Simulation summary

Task: estimate the r²SCAN result for MnPd2Ga (P4/mmm).
Answer: density of states within about 0.4 eV of the Fermi level 0.416 states/eV per atom, spin polarisation near the Fermi level -34.48 % and largest spin moment on one atom 4.079 μB

Q: What does WC+SOC give for In4Ga4N7As (Pm)?
A: The density of states within about 0.4 eV of the Fermi level is 0.063 states/eV per atom.

Q: What does r²SCAN give for Sn3Ge3Se4Te2 (Cm) (remark: doubtful: it includes the strain energy of another functional's geometry)?
A: The formation energy is -0.21 eV/atom.

Task: estimate the PBEsol result for La2LuScO6 (P3m1).
Answer: lowest optical phonon at the zone centre (negative if imaginary) 63.47 cm⁻¹

Task: estimate the BEEF-vdW result for the Sn_Sc defect (site 1 of 2) in ScGaO3 (R3) (1 out of 8).
Answer: net spin moment of the cell 0.999 μB and largest spin moment on one atom 0.299 μB

Task: estimate the SevenNet-l3i5 (machine-learned potential) result for CsRbO (R3m).
Answer: volume 37.3 Å³/atom

Q: What does optB86b-vdW give for the (110) surface of Tl2ReCl2Br4 (C2/m) (11.5 Å slab) (remark: not the ground state)?
A: The ionization potential is 5.71 eV.

Task: estimate the r²SCAN result for the (110) surface of Hf3ZrC4 (P4/mmm) (11.6 Å slab).
Answer: mean distance to the nearest neighbour 2.281 Å, distance between the film's outermost nuclei 9.338 Å and shortest distance between two atoms 2.221 Å